Computed values

formula & system & method & remark & result \\
\hline
bare TiN(100) & reaction [C6H6N]* + Si2Cl6 → Cl* + [C6H6N]Si(SiCl3)Cl2 at a full inhibitor layer of aniline (bound by aniline → C6H6N* + ½ H2; 4.5 per nm²), 1.78 nm² cell & rev-vdW-DF2//r2SCAN+rVV10 & not checked against measurements; other bonds change too & overall reaction energy, separated reactants to separated products 0.22 eV \\
(001)-oriented monoclinic HfO$_{2}$ with an aminated surface of 3.8 NH$_{2}$ bridges and 3.8 OH bridges per nm² & reaction O-H* + MoO2Cl2 → O-MoO2Cl* + HCl at a full inhibitor layer of aniline (bound by aniline + NH2* → C6H6N* + NH3; 3.8 per nm²), less one molecule per cell,, 1.06 nm² surface unit cell & rev-vdW-DF2//r2SCAN+rVV10 & not checked against measurements; the slab has a lower form & overall reaction energy, separated reactants to separated products -0.45 eV \\
methylated amorphous SiO2 (a model of SiOCH), with 2.8 Si-CH3 and 1.4 OH per nm², carrying the product of O-H* + Mo(C6H6)2 → O-Mo(C6H6)(C6H6·H)* & reaction Mo(C6H6)(C6H6·H)* + H2 → MoH(C6H6)* + C6H6·H2, 1.45 nm² surface unit cell & ωB97M-V//r2SCAN+rVV10 & not checked against measurements; one patch of a glass that a learned potential made; the slab may have a lower form & adsorbed-product state energy with respect to the isolated reactants 0.14 eV; overall reaction energy, separated reactants to separated products 1.05 eV; reaction energy including product desorption, relative to the separated reactants, with the surface annealed 0.91 eV; desorption energy of the gaseous by-product 0.91 eV \\